[SCAN] In2AlGa5As8 (space group Cm) (remark: doubtful: it includes the strain energy of another functional's geometry): alloy formation enthalpy from the Amm2 parent compounds InGa3As4 and InAl3As4 = 0.937 meV atom⁻¹